Calculated properties

elementary step H<sub>2</sub>O<sub>2</sub>_ad → 2 OH_ad on Mo(110) with a Cl precoverage of 8.9 × 10¹⁴ atoms/cm², surface cell area 1.12 nm²
functional: rev-vdW-DF2
remark: this method missed its lab check on clean surfaces' barriers; the barrier may be too high, as the path starts above the reactants' lowest state; the layer rearranges into a higher form than its reference, and a lower one may exist; the saddle is mainly another motion than the bond's breaking
E<sub>TS</sub> − E(gas-phase reactant): 0.71 eV